Simulation summary

Formula & System & Theory & Remark & Total energy minus that of the AbbA BaC structure [meV per unit cell] \\
\hline
AbbA CbA stacking of ZrSSe (S-Zr-Se, bottom to top) on GaSe & atomic planes listed from the bottom, A/B/C for anions, layers strained to share one in-plane unit cell & HSE06-D3(BJ) on r²SCAN+rVV10 geometries & not checked against measurements; sensitive to the layer spacing, which this method didn't relax & -20.00 \\